Computed values

harmonic transition-state theory on optB88-vdW//rev-vdW-DF2 gives the reaction SiH4* → SiH3* + H* on Ni/Si-terminated NiSi(111) precovered with 6.9 Cl per nm² (1.16 nm² cell) (remark: the same calculation in rev-vdW-DF2 missed its lab check on clean surfaces' barriers; the layer rearranges into a higher form than its reference, and a lower one may exist) a lg(k_rev/s⁻¹) at 300 °C, site-normalised, unit coverages of 8.7.